At the r²SCAN level, tungsten iron boride (WFe₂B) (Cmcm) shows a minimum iron–boron bond distance d_min of 2.12 angstrom and a minimum tungsten–boron bond distance d_min of 2.35 angstrom. At the r²SCAN+rVV10 level, RbAuBr2Cl (I4/mmm) shows a minimum gold–chlorine bond distance d_min of 2.32 angstrom, a minimum gold–bromine bond distance d_min of 2.49 angstrom and a minimum rubidium–bromine bond distance d_min of 3.80 angstrom.